Simulation summary

r²SCAN+rVV10 gives Mn on In's site in In3AlAs4 [P-43m] (an ordered alloy) a shortest Mn–As bond length, q = 0 of 2.48 Å, an off-centre displacement of the Mn atom at charge 0 of 0.01 Å, a shortest Mn–As bond length, q = -1 of 2.51 Å and an off-centre displacement of the Mn atom at charge -1 of 0.01 Å.